First-principles data

Q: What does HSE06 give for InAl7As8 (space group Pmm2)?
A: The computed min. direct gap is 2.000 eV and the reciprocal of the direction-averaged inverse hole effective mass is 0.277 m0.

Task: estimate the PET-OMat-S (machine-learned potential) result for W5Te8 (space group C2/m) (+1.5% uniaxial deformation along [001]).
Answer: atomic volume 24.5 Å3/atom

Q: What does r2SCAN+D3(BJ) give for Hf3ZrS5Se3 (space group P3m1)?
A: The electron effective mass is 0.49 m0.

Q: What does HSE12 give for Au4CuGa (space group Cmmm) (remark: doubtful: it relaxed to a cell whose proportions differ from the given one's by over 8%)?
A: The DOS within ~0.2 eV of EF is 0.221 states/eV per atom.